Simulation summary

compound, space group, system, method, remark, "distance from the N atom to its nearest neighbour, Zr (charge -3) [Å]"
PbZrO3, Pbam, interstitial nitrogen atom (N_i), r²SCAN, the guest may have taken a host atom's site, 2.08